Calculated properties

At the r²SCAN0 level, ordered In0.4Ga0.6As0.4Sb0.6 (R3m) (+0.5% (10-10) biaxial strain) shows a theoretical smallest direct gap of 0.462 eV, an energy relative to the unstrained cell of 0.686 meV/atom and a mean in-plane stress, positive in tension of 0.733 GPa.
At the r2SCAN level, Ga2InAsS3 (Cm) shows a theoretical band gap of 0.99 eV.
At the SCAN0 level, InB2N3 (P3m1) shows a theoretical smallest direct gap of 2.039 eV.
At the PET-OMat-S (machine-learned potential) level, Hf5FeS6 (P-31m) (remark: not the ground state; doubtful: the cell and its end members may not have kept one structure) shows an energy of mixing from HfS and FeS in the P63/mmc structure of 30.74 meV/atom.
According to HSE06+D3(BJ), NbMoS3Se (P3m1) has a lowest optical phonon at the zone centre (negative if imaginary) of 34.39 cm⁻¹.
According to WC, intermetallic Ta3Ru2In3 (P-62m) has a volume of 18.0 Å³ per atom.
At the HSE06 level, CdSiF6 (Fm-3m) shows a theoretical band gap of 7.40 eV.
At the PET-OMat-S (machine-learned potential) level, CsK2AgO2 (cesium potassium silver oxide) (I4/mmm) (remark: without LO-TO splitting) shows a highest zone-center phonon of 490 cm⁻¹.
According to MACE-MPA-0 (machine-learned potential), Cs2KCuF6 double perovskite (under biaxial strain of -2.4% in the (111) plane, other dimensions fixed) has an energy relative to the unstrained cell of 4.850 meV/atom and a mean in-plane stress, positive in tension of -1.842 GPa.
According to r2SCAN, ordered In0.6Al0.4P (I-4m2) has a volume of 23.5 Å³ per atom.
At the r2SCAN level, ordered ZnSe0.5Te0.5 (P3m1) shows a volume of 25.6 Å³ per atom.
At the EAM (force field) level, intermetallic TiTaMoAl (F-43m) shows a longitudinal speed of sound in a polycrystal of 4.774 km/s, a transverse speed of sound in a polycrystal of 2.227 km/s and an elastic Debye temperature of 287.5 K.
According to PBEsol, CuAl2-type iron hemiboride (pressurized to 4 GPa) (remark: without LO-TO splitting) has a highest zone-center phonon of 598 cm⁻¹.
At the r²SCAN+rVV10 level, ordered Ge0.5Si0.5C (P-6m2) (+0.5% uniaxial strain parallel to [11-20]) shows a volume of 15.2 Å³ per atom.
At the SevenNet-0 (machine-learned potential) level, Ba2ZnSbO6 (Fm-3m) shows a lowest optical phonon at the zone centre (negative if imaginary) of 75.84 cm⁻¹.
According to r²SCAN+rVV10, In3Al5P6As2 (R3m) (on the lattice of In3Al5P6Sb2) has a theoretical band gap of 1.14 eV.
According to r2SCAN, α-V2O5 (Pmmn) (+1% biaxial strain in the (001) plane, other dimensions held) has a mean distance to the nearest neighbour of 1.692 Å, a shortest distance from O to its first shell of neighbours of 1.573 Å and a longest distance from O to its first shell of neighbours of 2.038 Å.
According to MACE-MPA-0 (machine-learned potential), intermetallic TiPdPtGa (F-43m) has a formation energy of -0.74 eV per atom.
At the EAM (force field) level, intermetallic TiNi4Pt (F-43m) shows a bulk modulus of 188 GPa.
At the RS-DDH level, lithium silicofluoride (P-31m) shows a theoretical band gap of 14.49 eV.
At the r2SCAN level, ordered In0.4Ga0.4Al0.2As0.4Sb0.6 (Cm) shows a theoretical band gap of 0.46 eV.
At the PBEsol level, Cr6AlGa2C3 (C2/m) shows a formation energy of -0.16 eV per atom.
According to PBEsol, intermetallic BaCaMg (I4mm) has a density of states within about 0.2 eV of the Fermi level of 1.067 states/eV per atom, a mean Fermi velocity of 3.246 10⁵ m/s, a shear modulus (Hill average) of 10.30 GPa, a Young's modulus (Hill average) of 25.74 GPa, an elastic constant C11 of 25.19 GPa and an elastic constant C12 of 11.01 GPa.
According to AM05, intermetallic Ta2Nb2Mn (Fmmm) has a density of states within about 0.4 eV of the Fermi level of 0.912 states/eV per atom.
According to optPBE-vdW, PdGeS4 (P2/m) (pressurized to 4 GPa) has a lowest optical phonon at the zone centre (negative if imaginary) of 119.8 cm⁻¹.
At the HSE06 level, intermetallic VRh (Pm-3m) (remark: doubtful: the cell is unstable against strain in DFT) shows a shear modulus (Hill average) of 85.80 GPa, a Young's modulus (Hill average) of 222.8 GPa, an elastic constant C11 of 296.8 GPa, an elastic constant C12 of 128.1 GPa, an elastic constant C44 of 86.77 GPa and a Poisson's ratio (Hill average) of 0.298.
According to HSE06, ordered SrHgP0.5As0.5 (P-6m2) has a formation energy of -0.59 eV per atom.
At the r2SCAN level, ScTeSe (P1) shows a volume of 24.6 Å³ per atom.
At the DD-PBE0 level, SrScInSnO6 (R3) shows a theoretical band gap of 4.84 eV.
According to GW (G0W0 from r²SCAN), antimony sulfochloride (C2/m) has a theoretical smallest direct gap of 2.678 eV.
According to HSE06, inverse spinel dimagnesium titanate (Imma) has a volume of 10.7 Å³ per atom.
According to r2SCAN, In2Ga4PBi5 (P3m1) has a density of 6.863 g/cm³, a mean distance to the nearest neighbour of 2.687 Å, a lattice constant a of 4.470 Å, a lattice constant c of 22.15 Å and a mean distance from the Bi site to its 4 nearest neighbours of 2.779 Å.